Calculated properties

Q: What does PET-OMat-S (machine-learned potential) give for ZrHfNiSi3 [Amm2] (on the lattice of ZrTiNiSi3) (remark: without LO-TO splitting)?
A: The top zone-centre optical mode is 401 cm⁻¹.